DFT results

According to r²SCAN+rVV10 with HSE06 band edges, a H_{i} center in Hg2MgS3 [Imm2, #44] has a donor level (1+/0) below E_c of 0.01 eV.